DFT results

* bare RuAl(110), surface Ru atom (bonded to 6 Al and 4 Ru, and to N of the adsorbate; 0.1 Å above the adsorbate-free surface's top heavy atom; one of 2 alike) beside intact adsorbed benzotriazole, coverage 1.00 per nm²: r²SCAN ΔSCF on r²SCAN+rVV10 geometries (remark: its lab check passed, but had no case like this) ΔBE(Ru 3d5/2) vs. the substrate peak 0.17 eV, initial-state contribution to the Ru 3d5/2 core-level shift relative to the substrate peak 0.25 eV, final-state component of the Ru 3d5/2 CLS (referenced to the substrate line) -0.08 eV
* the reaction CCCCC* → CCCC* + C* on Al-terminated θ-CuAl2(001): r²SCAN+rVV10//rev-vdW-DF2 (remark: the same calculation in rev-vdW-DF2 missed its lab check; the surface itself rearranges) intrinsic activation energy of the surface step, from the adsorbed reactant 2.10 eV
* elementary step NH(ads) + O(ads) → OH(ads) + N(ads) on Mo(111): rev-vdW-DF2 (remark: not checked against measurements) ΔE of reaction with adsorbates at infinite separation 0.25 eV
* V_O near the a-Al2O3/a-InGa3Zn2O8 interface, 1.7 Å into the amorphous InGa3Zn2O8 from interface 2, total charge +1, reaction: H in the O vacancy → the vacancy + H on a nearby anion: r²SCAN + transition-state theory with a kT/h prefactor (remark: one path at one site in one model; an end point may not be fully relaxed; the path dips below its end; not checked against measurements) log10(k_rev/s⁻¹) with zero-point energy correction at 125 °C -3.4, log10(k_rev/s⁻¹) with zero-point energy correction at 400 °C 3.5
* the reaction SiHBr* → SiBr* + H* on W(110): RPBE//rev-vdW-DF2 (remark: not checked against measurements) ΔE of reaction with adsorbates at infinite separation -0.50 eV
* V_O near the a-Al2O3/a-InGaZn4O7 interface, 0.4 Å into the amorphous Al2O3 from interface 2: TASK (remark: one site in one model; shallow levels aren't counted; a nearby site is lower; a lower state of another sort isn't counted; includes a wider rearrangement of the stack; a lower structure may be missing) stable charge state at the a-InGaZn4O7 VBM 2 e, stable charge state at the CBM of amorphous InGaZn4O7 0.00 e
* amorphous oxide of In and Ga in the atomic ratio 3:1, O atom (bonded to 4 In at 2.13 to 2.53 Å), defect-free, quenched sample 1: r2SCAN meta-GGA (remark: such values missed their lab check; a learned potential made the glass) ¹⁷O quadrupole coupling constant (C_Q) 2.51 MHz, ηQ 0.80
* aqueous Si(OH)-O at a corner of the cube Si8O12, whose other corners bear H, before any attack on the bond shown by the dash: B3LYP-D4/C-PCM Si-O bond distance (bond to the leaving group) 1.622 angstrom
* hydroxylated monoclinic ZrO2 (-111) facet with 4.5 μ-OH groups per nm², S atom (in CH3S; bonded to C, and to Zr of the surface; accepting an H bond from O) of reacted MeSH (split into CH3S (on Zr) and H (on O)), coverage 0.75 per nm²: HSE06 ΔSCF on r²SCAN+rVV10 geometries (remark: not checked against measurements; other products may be lower) core-level S 2p3/2 binding-energy shift (relative to S bonded to H and C in gaseous MeSH) -3.46 eV
* initially bare bixbyite Y2O3(111), after adsorbing 1.5 HCl per nm², reaction HCl(g) → HCl(surface, split or whole), 1.94 nm² cell: rev-vdW-DF2//r²SCAN+rVV10 (remark: not checked against measurements) integral reaction energy at this coverage, averaged from zero coverage -3.08 eV, incremental reaction energy, averaged from 0.5 per nm² up to this coverage -3.02 eV
* planar-constrained hexagonal h-GaN with 50% of the cations replaced by Y, stress-free, one quasi-random Ga24Y24N48 cell: HSE06 on r²SCAN+rVV10 geometries (remark: not checked against measurements) ΔE vs. wurtzite (B4) 147.3 meV per formula unit
* Ru(acac) adsorbed on Ru(0001), acac: acetylacetonate: rev-vdW-DF2 net atoms-in-molecules (AIM) charge of the adsorbate -0.19 e, ΔΦ_ads at an area of 1.02 nm² per adsorbate -1.26 eV, highest harmonic wavenumber of the adsorbate 3110 cm^-1
* amorphous InGaZnO_x (In/Ga/Zn molar ratio 2/1/2), Ga atom (bonded to 5 O at 1.90 to 1.99 Å), defect-free, quenched sample 4: r²SCAN with semicore states (remark: such values missed their lab check; a learned potential made the glass; the sign means little, as η is near 1) NQCC C_Q for Ga-71 8.8 MHz
* nonpolar Pbcn phase of HfO2 with 3.12% cation-site La and 1.56% anion-site F substitution, stress-free, one quasi-random Hf31LaO63F cell: DFT-LDA (remark: not checked against measurements) minimum pseudocubic lattice parameter 4.917 angstrom, middle pseudocubic lattice parameter 5.152 angstrom, longest pseudocubic lattice constant 5.624 angstrom
* Ga2O3 (amorphous), O atom (bonded to 3 Ga at 1.82 to 1.93 Å), defect-free, quenched sample 2: r2SCAN meta-GGA (remark: such values missed their lab check; a learned potential made the glass) ¹⁷O quadrupole coupling constant (C_Q) 6.43 MHz, ηQ 0.17
* 4H-polytype SiC(0001) covered by H, reaction H* + H* → H2(g) (recombinative desorption) at two neighbouring top atoms (Si-H and Si-H), 0.98 nm² cell: r²SCAN+rVV10 ΔZPE‡ -0.15 eV, difference in zero-point energy between the separated products and the reactant state (products minus reactant) -0.21 eV
* free pair of neutral gold and mercury atoms, lowest electronic state found, relative to the separate atoms: scalar-relativistic r²SCAN (remark: not checked against measurements) E_int at R = 1.6 Å 28.66 eV, E_int at R = 1.8 Å 11.01 eV, E_int at R = 2 Å 3.508 eV, E_int at R = 2.2 Å 0.503 eV, E_int at R = 2.4 Å -0.543 eV, E_int at R = 2.6 Å -0.779 eV
* amorphous SiO2 with 4.1 Si-CH3 groups/nm², O atom (in a molecule with no bond to the surface; bonded to C; one of 6 alike) of intact adsorbed dicobalt hexacarbonyl tert-butylacetylene, coverage 0.69 per nm²: HSE06 ΔSCF on r²SCAN+rVV10 geometries (remark: not checked against measurements; one small patch, and a learned potential made the glass) core-level O 1s binding-energy shift (relative to O bonded to C in gaseous CCTBA) -1.02 eV
* the transition state of the gas-phase reaction HfCp2Cl2 + HOSiH2OSiH2OH → Hf(OSiH2OSiH2OH)CpCl2 + CpH, singlet path, step 1 of 2; path: direct proton transfer from the second OH; second reactant: a molecular model of a pair of neighbouring silanols; surface modeled: silica: ωB97X-D3(BJ) r_Hf–O (bond formed during the reaction) 2.30 angstrom, bond order (Mayer) of the Hf–O bond formed on going from reactants to products 0.41, r_H–C (bond formed during the reaction) 1.48 angstrom, bond order (Mayer) of the H–C bond formed on going from reactants to products 0.46, r_H–O (bond formed during the reaction) 2.88 angstrom, bond order (Mayer) of the H–O bond formed on going from reactants to products 0.00
* W_2 cluster on the clean α-MoO3(010) surface, unreacted with the surface: rev-vdW-DF2 (remark: the same calculation in r2SCAN+rVV10 missed its lab check; a much lower form may have been missed) energy of the heaped or upright form less the flat-lying form 3.95 eV
* CH3CH* dissociation to CH2CH* + H* at the (211) surface of rhodium: harmonic transition-state theory on rev-vdW-DF2 (remark: this method missed its lab check on barriers) log10(kf/s⁻¹) at 200 °C 9.9, log10(kf/s⁻¹) at 300 °C 10.3, log10(kf/s⁻¹) at 400 °C 10.7, log10(k_rev/s⁻¹) at 300 °C, per site at unit coverages 7.8
* interstitial B at the coincidence interface of NiAl(110) with two sheets of graphene, one solute atom per 1.04 nm², matched at 9:20 surface cells, rotated by 30°, graphene strained by 0.8% and -1.2%: RPBE+D4 (remark: not checked against measurements; an idealized interface, with no sites tried inside the graphene) minimum segregation energy over all sites, referenced to an interstitial site in bulk NiAl (negative = attractive) -1.94 eV
* oxygen vacancy near the interface of (0001)-oriented GaN with Al2O3, 2.9 Å into the amorphous Al2O3 from interface 2, the N face, (000-1), of GaN against Al2O3, at a site bonded to 3 Al: HSE06 hybrid DFT (remark: one site in one model; includes a wider rearrangement of the stack; a lower structure may be missing; this method missed its lab check) (+2/0) charge transition level above the VBM of GaN 1.66 eV, thermodynamic transition level (+2/0), energy below the conduction band edge of GaN 1.55 eV, trap energy ET − EV for the +2/0 transition, with respect to the a-Al2O3 valence band 2.80 eV, CTL (+2/0) depth below the a-Al2O3 CBM 2.64 eV
* the gas-phase dissociative electron attachment e⁻ + GaH(NH2)2 → GaH(NH2)⁻ + NH2: B2GP-PLYP-D3(BJ)//ωB97X-D3(BJ) (remark: not checked against measurements) thermodynamic threshold energy at 0 K 2.75 eV
* an O vacancy near the interface of orthorhombic Hf0.5Zr0.5O2(100) on amorphous SiO2, 1.8 Å into the amorphous SiO2 from interface 1, total charge 0, reaction: Si-Si + H2 → Si-H + H-Si: HISS (remark: one path at one site in one model; may include a change elsewhere in the stack; not checked against measurements) initial-state energy, EIS, with the lone neutral site and H2 in the gas phase as the energy zero 0.18 eV, saddle-point energy relative to the neutral site and H2 at infinite separation 2.68 eV
* the reaction CH3N(C)CHC* → CH3NC* + CHC* on Al/Co-terminated CoAl(110): harmonic transition-state theory on rev-vdW-DF2 (remark: this method missed its lab check on barriers; a much lower path may exist) log10(k_rev/s⁻¹) at 300 °C, per site at unit coverages 2.3
* loss of one Cl atom from adsorbed SiHCl2 to the surface, forming SiHCl* and Cl*, on Si-terminated TaSi2(10-12): r²SCAN+rVV10//rev-vdW-DF2 (remark: the same calculation in rev-vdW-DF2 missed its lab check) intrinsic activation energy of the surface step, from the adsorbed reactant 0.29 eV
* alpha-Al2O3 in R-3c, C on O's site next to C on O's site, charge +2, atom: C with 1 C at 1.25 Å and 3 Al at 2.01 to 2.13 Å, part of the defect: PBEsol ΔSCF on r²SCAN geometries (remark: such values missed their lab check; less sure, as charge may have moved towards the hole) ΔEB(C 1s) relative to C_Al (q = +1) -6.44 eV
* gaseous SiCl2(dmae), name: dichloro(2-dimethylaminoethoxo)silicon: ωB97M-V//ωB97X-D3(BJ) (remark: not checked against measurements) adiabatic ionization potential 4.71 eV
* Co(CH2CHCH2)(CO)3 + HCl → CoCl(CO)3 + CH3CHCH2 protolysis transition state in the gas phase, triplet path: ωB97X-D3(BJ) imaginary frequency ν‡ (absolute value) 356 cm^-1, sum of Hirshfeld charges on the atoms of the first reactant 0.11 e, net spin population (α − β) on the first reactant moiety 1.95
* free-standing (100) film of 2 cation layers cut from body-centred tetragonal (P42/mnm) AlN, indexed on a 5.3 × 5.3 × 3.1 Å cell, bare: one-shot HSE06 on r²SCAN+rVV10 orbitals and geometries (remark: not checked against measurements; the film left that phase as it relaxed, and what it became depends on the search; the k-mesh can miss a band edge) energy from the valence band maximum to the vacuum level (average of both surfaces) 6.51 eV, electron affinity χ (two-surface average) 1.40 eV, calculated band-gap energy (counting any surface states) 5.11 eV
* amorphous HfO2 (6.7 F nm⁻²), reaction Hf(C2H5)3* + F* + Zn(C2H5)2(g) → Hf(C2H5)4* + ZnF(C2H5)(g) at a top Hf atom (originally bonded to 5 F and 1 O), 1.19 nm² cell: HSE06-D3(BJ)//r²SCAN+rVV10 (remark: not checked against measurements; a state may be metastable; one patch of a glass that a learned potential made; the surface is metastable, as it has a lower form) ΔE of ligand uptake 1.98 eV